Computed values

Crystal & System & Method & Remark & Bond dissociation energy at 0 K [eV] \\
\hline
the gas-phase dissociation (CF3)2CHOH → CF3CH(CF2)OH + F & parent molecule: hexafluoroisopropanol & ωB97M-V//ωB97X-D3(BJ) & not checked against measurements & 5.36 \\